{"formula": "ZrSSe monolayer on a GaSe monolayer in AbbA BcA stacking, with ZrSSe ordered Se-Zr-S from the bottom", "case": "stacking listed bottom to top, anions in uppercase, layers strained to a common in-plane lattice constant", "xc": "optB86b-vdW", "remark": "not checked against measurements", "potential step ΔV (upper minus lower vacuum) [mV]": -70.3, "interlayer shear mode (SM) frequency for rigid layers [cm⁻¹]": 16.0, "rigid-layer breathing mode frequency [cm⁻¹]": 31.0}
{"formula": "baddeleyite (zirconium(IV) oxide)", "case": "substitutional Ni on the Zr site, charge -2, spin 1, about C1 symmetry, nucleus: O with 3 Zr at 2.10 to 2.22 Å and 1 Ni at 2.27 Å, 2.27 Å from the atom with the most spin", "xc": "r²SCAN on HSE06 geometries", "remark": "in a test radical the isotropic part was over 25% off the all-electron value", "¹⁷O isotropic hyperfine coupling constant [MHz]": -12.2, "A_dip(¹⁷O) (A∥ = A_iso + 2A_dip) [MHz]": -3.33}
{"formula": "SnF4(001) surface", "case": "reaction Sn(CH3CN)* + 4 F* → Sn vacancy + SnF4(CH3CN)(g) at a top Sn atom (originally bonded to 6 F), 1.65 nm² surface cell", "xc": "RPBE//r²SCAN+rVV10", "remark": "not checked against measurements", "etch product desorption energy [eV]": 1.70}
{"formula": "wurtzite beryllium monoxide", "case": "complex formed by a vacant O site and substitutional B on the Be site, charge +1, atom: Be with 3 O at 1.61 to 1.63 Å, 1.7 Å from the defect", "xc": "HSE06 ΔSCF on r²SCAN geometries", "remark": "such values missed their lab check, which had only other elements", "Be 1s XPS chemical shift relative to the defect-free host [eV]": 0.52}
{"formula": "corundum (aluminum(III) oxide)", "case": "complex formed by substitutional Zn on the Al site and substitutional C on the Al site, charge +3, spin 3/2, about C3 symmetry, nucleus: Al with 6 O at 1.84 to 2.00 Å, 1.86 Å from the atom with the most spin, mean of 3 alike", "xc": "HSE06", "remark": "a state with opposed spins is lower; the ground state is unsure; the isotropic part lacks core polarization", "aluminum-27 A-tensor principal value closest to zero [MHz]": -5.73, "intermediate-magnitude principal value of the ²⁷Al hyperfine tensor [MHz]": -6.81, "largest-magnitude principal component of A(²⁷Al) [MHz]": -7.22}
{"formula": "B4 zinc monoxide", "case": "substitutional As on the O site, overall spin moment 0 μB when the defect charge is +3, 1 μB when it is +2", "xc": "r2SCAN", "remark": "it has rearranged away from the named sites; the same atoms are lower as another defect; a lower electronic state was found; one charge is never the lowest (negative U); from an extrapolated curve; such values missed their lab check", "energy released on relaxing charge state +2 from the equilibrium geometry of charge state +3 to its own [eV]": 1.73}
{"formula": "borosilicate glass (BSG) with 4 B atoms per 15 Si atoms (Si30B8O72 cell)", "case": "one N2 molecule, lowest-energy solute site in one amorphous cell, centred 3.16 Å from the nearest atom of the solute-free host, minimum solute–host separation r(N–O) = 3.08 Å", "xc": "PBE0-D3(BJ) on r²SCAN+rVV10 geometries", "remark": "not checked against measurements; the glass is a bond-switching model", "insertion energy (from the gas phase, negative when bound) [eV]": -0.29}
{"formula": "elemental rhodium", "sg": "Fm-3m, #225", "case": "step along [001] on the (110) surface, no reconstruction, monolayer-high, from the (210) vicinal surface with 4.0 Å wide terraces", "xc": "LDA on rescaled PBEsol geometries", "remark": "rough, as it depends on the slab's thickness; such dipoles came out smaller than the few measured ones", "step dipole per period along the edge (positive values lower the work function) [D]": -0.005}
{"formula": "the aqueous conversion of [Zr(C6H4NO2)(OH)(H2O)5]²⁺ (dodecahedral, singlet, ligand bound by 1 carboxyl O and 1 ring N) to [Zr(C6H5NO2)(OH)2(H2O)4]²⁺ (capped octahedral, singlet, ligand bound by 1 carboxyl O, protonated at ring N)", "case": "balanced by liquid water; ligand, in any protonation state: picolinate", "xc": "PBE0-D3(BJ)/SMD//B3LYP-D4 with no outer waters", "remark": "not checked against measurements", "standard Gibbs energy difference (products − reactants) at 25 °C [kJ mol⁻¹]": 8.8}
{"formula": "clean Al(111)", "case": "ordered monolayer of the sulfonic acid C4H10O3S (R-SO3H → RSO3* + ½ H2, R = butyl), 3.63 molecules per square nanometre, with 1 in the computational cell", "xc": "r²SCAN+rVV10 on rev-vdW-DF2 geometries", "remark": "this kind of calculation missed its lab check; such changes were mostly too negative; a thicker slab binds a little more weakly", "ΔΦ [eV]": -0.63}
{"formula": "hydroxylated monoclinic HfO2(-111) with terminal and bridging OH densities of 2.3 and 2.3 nm⁻² respectively", "case": "band of the bend of OH bonded to two Hf (the highest in wavenumber of 6 such; one mode per cell) at the reacting site after the step O-H* + TaCl5 → O-TaCl4* + HCl, cell area 1.3 nm²", "xc": "r²SCAN+rVV10", "remark": "such values missed their lab check in r2SCAN+rVV10; the product may have lower forms", "ω_harm [cm⁻¹]": 1091, "harmonic wavenumber with deuterium substituted for hydrogen [cm⁻¹]": 790}
{"formula": "Hf(CH3)* + H* -> Hf* + CH4* on HfN(100) (Hf/N termination)", "xc": "rev-vdW-DF2", "remark": "the saddle is only one stage's, and another may be higher; DFT didn't follow the whole path", "hafnium-carbon distance in the activated complex (bond being broken) [Å]": 2.30, "C-H bond length in the transition state (forming bond) [Å]": 1.41, "magnitude of the imaginary vibrational wavenumber at the saddle point, slab kept rigid [cm⁻¹]": 1102, "net Bader charge on the adsorbate in the activated complex [e]": 0.17, "ΔZPE‡ (forward) [eV]": 0.02}
{"formula": "beta-carborundum", "case": "substitutional Fe on the Si site, overall spin moment 3 μB when the defect charge is +1, 4 μB when it is 0", "xc": "HISS", "remark": "such values missed their lab check", "emission FWHM at 0 K for electron capture in charge state +1 [eV]": 0.38}
{"formula": "gas-phase dissociative electron attachment e⁻ + BMe2(tBu) → BMe(tBu)⁻ + CH3", "xc": "B2GP-PLYP-D3(BJ)//ωB97X-D3(BJ)", "remark": "not checked against measurements", "0 K thermochemical limit for the reaction [eV]": 4.31}
{"formula": "α-quartz SiO2(10-10) with 7.6 vicinal silanols per nm²", "case": "etch step (*O)SiF3 + HF(g) + NH3(g) → *OH + NH3(g) + SiF4(g) (HF breaking the last Si-O back bond, with NH3 as the proton's relay; once the site has reacted with 2 HF), 1.31 nm² surface cell", "xc": "HSE06-D3(BJ)//r²SCAN+rVV10", "computed initial thin-slab band gap including surface states [eV]": 7.29, "highest occupied level of the slab relative to the vacuum level before reaction [eV]": -9.28, "vacuum-referenced lowest unoccupied eigenvalue of the slab prior to the step [eV]": -2.00, "computed electronic band gap of the thin slab model at the end of the step, including surface states, with any evolved gas removed [eV]": 7.45, "top of the slab's occupied states relative to vacuum at the end of the step, with any evolved gas removed [eV]": -9.05, "vacuum-referenced energy of the slab's lowest unoccupied state after reaction and desorption of any volatile product [eV]": -1.60}
{"formula": "zinc-blende Si0.5Ge0.5", "sg": "F-43m, #216", "case": "complex formed by interstitial O and interstitial F, an ordered alloy, charge 0, spin 1/2, about Cs symmetry, nucleus: Ge with 4 Si at 2.40 Å, 3.83 Å from the atom with the most spin", "xc": "DD-PBE0 on HSE06 geometries", "remark": "this charge is never the stable one; sensitive to the k-mesh; the isotropic part lacks core polarization", "isotropic ⁷³Ge hyperfine constant [MHz]": -11.5, "anisotropic ⁷³Ge hyperfine coupling constant b (A∥ = a + 2b) [MHz]": -2.56}
{"formula": "IrCl on Ir(111) with 3.9 preadsorbed N atoms per nm²", "case": "surface cell area 1.03 nm²", "xc": "rev-vdW-DF2", "minimum Ir-Ir bond length between adsorbate and surface [Å]": 2.50, "Ir–Cl bond length in the adsorbate [Å]": 2.21}
{"formula": "cubic zinc-blende AlN with 4.17% of the cations substituted by In and 4.17% by Gd", "case": "stress-free, Al44In2Gd2N48 SQS supercell, one configuration", "xc": "PBEsol", "remark": "not checked against measurements", "E − Ewz [meV per formula unit]": 44.4}
{"formula": "reaction Si2Cl6* → 2 SiCl3* on Ni-terminated δ-Ni2Si(100) (axes b < a < c) precovered with 1.9 CH2CHCH2 per nm²", "case": "surface cell area 1.05 nm²", "xc": "rev-vdW-DF2", "remark": "this method missed its lab check on clean surfaces' barriers; the barrier may be too high, as the path starts above the reactants' lowest state; the layer rearranges into a higher form than its reference, and a lower one may exist; the clean surface's value is doubtful; it binds differently on the clean surface", "TS energy shift, covered minus clean surface, gas-referenced [eV]": 1.35}
{"formula": "Ti2AlC", "sg": "P6_3/mmc, #194", "case": "cleavage on the (11-20) plane, MAX-phase structure, cut between atomic planes 1.53 Å apart, with Ti, Al and C outermost on both sides", "xc": "r²SCAN+rVV10 on r²SCAN geometries", "remark": "not checked against measurements; r2SCAN probably overstates the clean faces' magnetism", "sum of the unrelaxed surface energies of the two cleavage faces (γ1 + γ2) [J m⁻²]": 5.89, "critical stress σc for rigid cleavage, estimated at the r²SCAN peak-stress opening [GPa]": 36.6}
{"formula": "activated complex in the gas-phase protolytic reaction between MoI4 and CH3OH that yields Mo(CH3O)I3 and HI", "case": "on the triplet surface", "xc": "ωB97X-D3(BJ)", "bond-forming H···I distance [Å]": 1.73, "MBO of the forming H–I bond": 0.73}
{"formula": "dimerized silicon (100)-(2×1) with one Si–H bond per dimer atom", "case": "reaction Si-H* + B(OiPr)3 → Si-B(OiPr)2* + iPrOH (ligand exchange on a hydrogen-ended surface), 1.18 nm² supercell", "xc": "HSE06-D3(BJ)//r²SCAN+rVV10 with a ωB97M-V cluster correction", "remark": "not checked against measurements", "energy change on reactant adsorption (adsorbed minus separated) [eV]": -0.68, "final-state energy with the by-product desorbed, referenced to the isolated reactants [eV]": 1.04, "energy of the adsorbed products relative to the separated reactants, prior to desorption [eV]": 0.78, "gaseous product desorption energy [eV]": 0.26}
{"formula": "α-AlF3(01-12) at its sixfold-coordinated site", "case": "reaction AlI* + 2 F* → Al vacancy + AlF2I(g) at a top Al atom (originally bonded to 6 F), 1.92 nm² surface cell", "xc": "HSE06-D3(BJ)//r²SCAN+rVV10", "remark": "not checked against measurements", "etch product desorption energy [eV]": 5.20}
{"formula": "aqueous conversion of [Fe(NO3)2(H2O)3] (pentagonal bipyramidal, quintet, ligand bound by 4 O) to [Fe(NO3)2(H2O)2] (octahedral, quintet, ligand bound by 4 O)", "case": "balanced by liquid water; ligand, in any protonation state: nitrate", "xc": "r²SCAN-D4/SMD//B3LYP-D4 with no outer waters", "remark": "not checked against measurements", "standard Gibbs energy difference (products − reactants) at 25 °C [kJ mol⁻¹]": 20.7}
{"formula": "otherwise H-terminated Ge(110)", "case": "band of the rock of GeH3 bonded to Ge (2 modes per cell) at the reacting site before the step GeH3* → GeH* + H2(g) (at two bonded surface atoms (Ge-GeH3 and Ge-H)), cell area 1.4 nm²", "xc": "rev-vdW-DF2", "remark": "not checked against measurements", "absolute IR intensity A per cell (E-field perpendicular to the surface) [km/mol]": 1.8}
{"formula": "atomic O on the Co/Si-terminated CoSi2(110) surface", "case": "1.2 O atoms/nm², most stable site", "xc": "rev-vdW-DF2", "remark": "this method missed its lab check on pure metals", "adsorption energy Ead of oxygen with μ_O = E(H2O) − E(H2) (gas-phase molecules, Ead < 0 exothermic) [eV]": -1.24}
{"formula": "(111)-oriented bixbyite In2O3 with a bare surface", "case": "surface In atom (bonded to 5 O, and to N of the adsorbate; 1.2 Å below the adsorbate-free surface's top heavy atom) beside intact adsorbed pyridine, 0.56 nm⁻² coverage", "xc": "r²SCAN on r²SCAN+rVV10 geometries", "Bader charge on In in the ground state [e]": 1.91, "q_Bader(In) with the core hole (hole charge included) [e]": 2.33}
{"formula": "gas-phase reaction RhCl(CO)2 + CH3CH2OH → Rh(CH3CH2O)(CO)2 + HCl", "xc": "ωB97X-D3(BJ)", "ΔS_rxn at 298 K and 1 bar [J/(mol K)]": -34.3, "zero-point energy correction to the reaction enthalpy [kJ mol⁻¹]": -14.7}
{"formula": "reaction Ru(EtCp)(dmpd)* → Ru(CH3C(CH2)CHC(CH2)CH2)(EtCp)* + H* on Ru(10-15) precovered with 1.2 dmpd per nm²", "case": "1.69 nm² cell, dmpd: 2,4-dimethylpentadienyl", "xc": "rev-vdW-DF2", "carbon-hydrogen distance in the activated complex (bond being broken) [Å]": 1.50, "magnitude of the imaginary vibrational wavenumber at the saddle point, slab kept rigid [cm⁻¹]": 788, "net Bader charge on the adsorbate in the activated complex [e]": -0.67, "ΔZPE‡ (forward) [eV]": -0.16}
{"formula": "F interstitial at the coincidence-site-lattice interface between RuAl(110) and O-terminated α-SiO2(0001) (quartz)", "case": "solute coverage 1 atom per 1.26 nm², 10:6 coincidence cell, 0° rotation, SiO2 strained 1.1% and -1%", "xc": "PBEsol", "remark": "not checked against measurements; an idealized interface, with no sites tried inside the SiO2; the partner has distorted; the interface was relaxed in a higher electronic state", "segregation energy at the most stable site, relative to an interstitial site in bulk RuAl (negative = favourable) [eV]": -5.09}
{"formula": "monoclinic (P21/c) ZrO2 with La on 6.25% of cation sites and Cl on 3.12% of anion sites", "case": "stress-free, Zr30La2O62Cl2 SQS supercell, one configuration", "xc": "r²SCAN+rVV10", "angle between the a and c axes of the monoclinic cell (β) [deg]": 98.4, "volume per cation site [Å³]": 35.97}
{"formula": "clean Ta(110)", "case": "ordered monolayer of the phosphonic acid C6H7O3P (R-PO(OH)2 → RPO3H* + ½ H2, R = phenyl), 4.35 molecules per square nanometre, with 2 in the computational cell", "xc": "BEEF-vdW on rev-vdW-DF2 geometries", "remark": "this kind of calculation missed its lab check; such changes were mostly too negative; a ring has leant over, and binds through its carbons; a proton has passed between the heads, so the equation gives their average form", "ΔΦ [eV]": -1.12}